## NaBeGaCl4 [No. 11]
r2SCAN shifted to the HSE06 gap results
index of refraction at 589 nm along a principal axis tilted 5° from a: 1.81
refractive index along the b axis at 589 nm: 1.83
589 nm index of refraction with vibration direction nearly normal to (001): 1.85

## HoAcO3 [No. 62]
r2SCAN shifted to the HSE06 gap results
index of refraction for a-polarized light (589 nm): 2.02
refractive index along the b axis at 589 nm: 2.00
refractive index n in the crystallographic c direction at λ = 589 nm: 2.04

## Cs2MgMnBr6 [No. 166]
r2SCAN+U+rVV10 shifted to the HSE06 gap results
n_o(589 nm): 1.86
refractive index n in the crystallographic c direction at λ = 589 nm: 1.87

## Rb3InI4 [No. 65]
r2SCAN+rVV10 shifted to the HSE06 gap results
index of refraction for a-polarized light (589 nm): 1.95
refractive index along the b axis at 589 nm: 1.96
refractive index n in the crystallographic c direction at λ = 589 nm: 1.96

## K2TlPaF8 [No. 119]
r2SCAN shifted to the HSE06 gap results
n_o(589 nm): 1.61
refractive index n in the crystallographic c direction at λ = 589 nm: 1.63

## TlCoIrCl6 [No. 5]
r2SCAN+U+rVV10 shifted to the HSE06 gap results
index of refraction for a-polarized light (589 nm): 2.03
refractive index along the b axis at 589 nm: 2.03
refractive index n in the crystallographic c direction at λ = 589 nm: 2.04

## Tl2CuHgCl6 [C2/m]
r2SCAN+rVV10 shifted to the HSE06 gap results
index of refraction at 589 nm along a principal axis tilted 44° from a: 2.11
refractive index along the b axis at 589 nm: 2.20
refractive index at 589 nm at 12° to the c axis: 2.27

## SrPo(BO3)2 [R-3]
r2SCAN shifted to the HSE06 gap with spin–orbit coupling results
n_o(589 nm): 2.08
refractive index n in the crystallographic c direction at λ = 589 nm: 1.94

## CuAu2InO6 [No. 15]
r2SCAN+rVV10 shifted to the HSE06 gap results
refractive index at 589 nm at 5° to the c axis: 2.66
refractive index along the b axis at 589 nm: 3.38
refractive index at 589 nm nearly normal to the bc plane: 3.61

## MnPdBr6 [C2/m]
r2SCAN+U+rVV10 shifted to the HSE06 gap results
refractive index at 589 nm at 47° to the c axis: 2.88
refractive index along the b axis at 589 nm: 3.14
index of refraction at 589 nm along a principal axis tilted 28° from a: 3.92

## CeCdPN [No. 166]
r2SCAN shifted to the HSE06 gap results
n_o(589 nm): 4.53
refractive index n in the crystallographic c direction at λ = 589 nm: 5.16

## MoO3 [No. 33]
r2SCAN shifted to the HSE06 gap results
index of refraction for a-polarized light (589 nm): 2.31
refractive index along the b axis at 589 nm: 2.51
refractive index n in the crystallographic c direction at λ = 589 nm: 2.59
observed: MoO3 (Pnma): refractive index = 2.3

## C3H8N10O4 [No. 2]
r2SCAN+rVV10 shifted to the HSE06 gap results
index of refraction at 589 nm along a principal axis tilted 22° from a: 1.60
real part of the refractive index at 589 nm with the electric field 38° off the b axis: 1.89
refractive index at 589 nm at 32° to the c axis: 1.97

## CsNa2CuO2 [Pnnm]
r2SCAN shifted to the HSE06 gap results
index of refraction for a-polarized light (589 nm): 1.89
refractive index along the b axis at 589 nm: 1.88
refractive index n in the crystallographic c direction at λ = 589 nm: 1.86

## Sb3O(PO4)3 [No. 11]
r2SCAN shifted to the HSE06 gap results
index of refraction at 589 nm along a principal axis tilted 34° from a: 1.78
refractive index at 589 nm at 36° to the c axis: 1.86
refractive index along the b axis at 589 nm: 2.03

## LiCoPdF6 [P42nm]
r2SCAN+U shifted to the HSE06 gap results
n_o(589 nm): 1.77
refractive index n in the crystallographic c direction at λ = 589 nm: 2.30